crystal & functional & result \\
\hline
across-type hop 12 of one Si atom along Si²⁺–O–C at the Si(110)–SiO$_2$ boundary (model D, 134° Si–O–Si bridge with its Si³⁺ replaced by C) & HSE06 (CP2K, on relaxed structures, arrangements: 3) & defect formation energy E$_{form}$, taking the atom in crystalline silicon as the reference 2.49 eV \\
Ir Σ9(221) GB + V_Ir (loose site) & r²SCAN (our DFT code, on a learned potential's structure, mesh ang: 24, spin orbit: True) & ΔE$_{seg}$ per defect -1.25 eV; grain boundary formation energy 1.48 J/m² \\
Σ13(510) grain boundary in Cu (second structure) with substitutional C at the tight site & PET-MAD (a learned potential) & ΔE$_{seg}$ per defect -0.78 eV; grain boundary formation energy 0.66 J/m²; excess free volume 0.372 Å \\
Ge-site As impurity in the amorphous overlayer of Ti$_{0.33}$(Si,Ge)0.67/Si$_{0.5}$Ge$_{0.5}$ contact sample #4 (site #5, neighbors Ti ×3, Ge ×2, Si ×1) & r²SCAN (VASP, relaxed, k points: 4) & segregation energy with respect to a bulk site -1.17 eV; ΔΦ$_{Bn}$ -0.059 eV; ΔV on dopant incorporation -0.366 Å^3 \\
antimony impurity occupying germanium site 6 in plane 4, surrounded by 2 Ge and 2 Si, at an amorphous Ti$_{0.50}$(Si,Ge)0.50 contact on Si$_{0.5}$Ge$_{0.5}$ (wide sample 6) & HSE06 + SOC & segregation energy with respect to a bulk site -0.85 eV; ΔΦ$_{Bn}$ -0.508 eV \\
(0001) twist boundary (Σ7 CSL) of Ru decorated with O in interstitial position 1 and P on the large-volume host site & DFT (r2SCAN) & ΔE$_{seg}$ per defect -1.39 eV; grain boundary formation energy 0.18 J/m²; excess free volume 0.483 Å \\
Si hopping along O-Si⁴⁺-O at a Si(110)/SiO2 interface, model D (around 25: Si-O-Si 141° and 127°) at -0.1% strain & r²SCAN (VASP, on a learned potential's structure, cutoff ev: 600, mesh: 3) & reaction energy of the hop 0.830 eV \\
a Σ7(123) grain boundary in Mo with its tight atom taken out, in a 2-fold cell & r²SCAN (our DFT code, on a learned potential's structure, coarse mesh) & ΔE$_{seg}$ per defect -1.68 eV; grain boundary formation energy 2.685 J/m² \\
O-covered Co monolayer on Co/Ni(111) under a strain of -2% & RPA (GPAW, free layers: 2, k points: 12, layers: 4) & O adsorption energy at 1/4 ML coverage -2.93 eV; ΔE$_{ads}$(O, 1/4 → 1/2 ML) -1.07 eV \\
B dopant occupying Si site 1 in layer 2 of an amorphous Ti$_{0.50}$(Si,Ge)0.50 contact to Si$_{0.5}$Ge$_{0.5}$ (1 Ge and 3 Si nearest neighbors, sample 13) & r²SCAN (our DFT code, on VASP's structure, k points: 4) & segregation energy with respect to a bulk site -0.21 eV; ΔΦ$_{Bn}$ 0.180 eV \\
Σ11(113) grain boundary in copper with sulfur replacing the host atom at the most spacious site & r²SCAN (our DFT code, on a learned potential's structure, mesh ang: 32) & ΔE$_{seg}$ per defect -0.22 eV; grain boundary formation energy 0.0300 J/m² \\
reaction in which Ga(OH) inserts into the bond between H$_3$Si and chlorine & CCSD(T) at the basis limit & prereactive complex binding energy 13.00 kJ/mol; energy of the insertion transition state relative to the free reactants 103.52 kJ/mol; Δ$_r$E -46.86 kJ/mol \\
arsenic impurity occupying germanium site 1 in plane 3, surrounded by 4 Ge, at an amorphous Ti$_{0.50}$Ge$_{0.50}$ contact on germanium (sample 2) & r²SCAN (VASP, unrelaxed) & segregation energy with respect to a bulk site -0.41 eV; ΔΦ$_{Bn}$ -0.516 eV \\
O/Pd(111) system after a total O$_2$ exposure of 300 L at T = 600 K & kinetic Monte Carlo on r²SCAN (VASP) & oxygen coverage θ$_O$ 0.23 ML \\
a (10-15) grain boundary in Ru with C in hole 2 & r²SCAN (VASP, on a learned potential's structure, cutoff ev: 450, mesh ang: 32, semicore: True) & ΔE$_{seg}$ per defect -1.36 eV \\
As for Si in plane 4 (site 6, with 4 Si as neighbours) at a contact of amorphous Ti0.50Si0.50 on Si, wide sample 6 & r²SCAN (VASP, unrelaxed, k points: 3) & segregation energy with respect to a bulk site -0.42 eV; ΔΦ$_{Bn}$ -0.405 eV \\
boron impurity occupying silicon site 2 in plane 3, surrounded by 4 Si, at an amorphous Ti$_{0.50}$Si$_{0.50}$ contact on silicon (sample 10) & HSE06 (our DFT code, unrelaxed) & segregation energy with respect to a bulk site -0.59 eV; ΔΦ$_{Bn}$ 0.729 eV \\
O adlayer on a monolayer Tc film on the Ir(111) substrate & r²SCAN (VASP, free layers: 3, k points: 12, layers: 6) & O adsorption energy at 1/4 ML coverage -3.93 eV; ΔE$_{ads}$(O, 1/4 → 1/2 ML) -3.58 eV; O adsorption energy (θ = 1/2 → 1 ML) -3.21 eV \\
amorphous Ti$_{0.33}$(Si,Ge)0.67 contact on Si$_{0.5}$Ge$_{0.5}$ (sample 2) with In in place of the plane-1 Si atom at site 2 (adjacent to 1 Ti, 2 Ge and 2 Si) & HSE06 (VASP, unrelaxed, k points: 2) & segregation energy with respect to a bulk site -0.59 eV; ΔΦ$_{Bn}$ 0.206 eV \\
a Σ5(310) grain boundary in Cu with C in hole 1 and O for its roomy atom & r²SCAN (VASP, on a learned potential's structure, cutoff ev: 450, mesh ang: 32) & ΔE$_{seg}$ per defect -0.71 eV; grain boundary formation energy -0.16 J/m² \\
F hopping along Si¹⁺-O-Si⁴⁺ at a Si(110)/SiO2 interface, model C (across 10: Si-O-Si 135°) with charge -1 & hybrid DFT (HSE06) & E$_m$ 2.78 eV \\
Si(110)/SiO$_2$ interfacial Se hopping (path Ge–Si¹⁺–O, Ge replacing Si⁰, model C, entry 45, r(Si–Si) = 2.39 Å, θ(Si–O–Si) = 141°) & hybrid DFT (HSE06) & defect formation energy E$_{form}$, taking the atom in crystalline silicon as the reference 0.1 eV \\
(10$\bar{1}$3) GB in Ru with interstitial F at site 1 and O substituting for Ru at the compressed site & r²SCAN (CP2K, on a learned potential's structure, mesh ang: 28, transmission mesh ang: 130) & RA product 1.009 fΩ m² \\
(20$\bar{2}$1) boundary between two Ru grains & r²SCAN (CP2K, on a learned potential's structure, transmission mesh ang: 130) & RA product 0.491 fΩ m² \\
Σ17(223) grain boundary in Ir with C in hole 3 and N for its roomy atom and P for its tight atom & r²SCAN (VASP, on a learned potential's structure, mesh ang: 32) & ΔE$_{seg}$ per defect -0.65 eV \\
Ru (10$\bar{1}$3) grain boundary with O at interstitial site 1 & r²SCAN (VASP, on a learned potential's structure, cutoff ev: 450, mesh ang: 32, semicore: True) & ΔE$_{seg}$ per defect -0.91 eV \\
chemisorbed O on 1 ML Rh/Ir(111) after dosing 1000 L of O$_2$ at 250 K & r²SCAN (VASP) & differential E$_{ads}$(O) at final coverage -1.69 eV; average E$_{ads}$ of O -1.89 eV \\
Ir Σ5(210) GB with Cl substituting for Ir at the expanded site & HSE06 (our DFT code, on a learned potential's structure, mesh ang: 24) & ΔE$_{seg}$ per defect -2.42 eV \\
oxygen on a monolayer of Os on Au(111) at -3% strain & r²SCAN (our DFT code, four layers) & O adsorption energy at 1/4 ML coverage -3.68 eV \\
the insertion of SiH(NH2) into H3Si-SH & CCSD(T) (PySCF, basis: cc-pV(T+d)Z) & Δ$_r$E -153.78 kJ/mol \\
interstitial Se in the amorphous film of an a-Ti$_{0.50}$(Si,Ge)0.50/Si$_{0.5}$Ge$_{0.5}$ contact (site 3, 3 Ti, 1 Ge and 3 Si neighbors, sample 10) & HSE06 + SOC & segregation energy with respect to a bulk site -2.24 eV; ΔΦ$_{Bn}$ -0.100 eV \\
O$_2$ on a one-atom-thick Pd overlayer on Ru(0001) in the presence of 1/4 ML of O adatoms & HSE06 (our DFT code) & O$_2$ dissociation barrier 1.53 eV; dissociative adsorption energy of O$_2$ 0.48 eV; WF before O$_2$ adsorption 6.17 eV \\